Simulation summary

With optB88-vdW, we obtain for Ti<sub>3</sub>Ir<sub>2</sub>Ge<sub>3</sub>(10-10) (P-62m, #189) (film 18.3 angstroms in thickness) a workfunction of 4.88 eV.

With DFT-PBEsol, we obtain for ZrCrAlC(11-20) (P-6m2, #187) (film 7.7 angstroms in thickness) a workfunction of 3.27 eV.